DFT results

| compound | space group | case | method | result |
|---|---|---|---|---|
| ordered In0.2Al0.8N | R-3m, #166 | under biaxial strain of +1.6% in the (0001) plane | DFT-PBEsol | frequency of the lowest Γ-point optical mode (negative values denote imaginary frequencies) 115.4 cm^-1; orientation-averaged phonon thermal conductivity at room temperature 12.21 W/(m·K); in-plane (⊥ c) lattice thermal conductivity at room temperature 14.12 W/(m·K); lattice thermal conductivity κL along c at room temperature 8.377 W/(m·K); average lattice thermal conductivity of the isotopically pure crystal at room temperature 12.21 W/(m·K) |
| Al3Y | Pm-3m, #221 | in the Mg3Y lattice | DFT-HSE06 | frequency of the lowest Γ-point optical mode (negative values denote imaginary frequencies) 55.06 cm^-1 |
| BaCuSn | P4/nmm | - | DFT-HSE06 | frequency of the lowest Γ-point optical mode (negative values denote imaginary frequencies) 46.37 cm^-1 |
| Ge4SiC3 | P3m1, #156 | - | GFN1-xTB (tight binding) | frequency of the lowest Γ-point optical mode (negative values denote imaginary frequencies) 47.96 cm^-1 |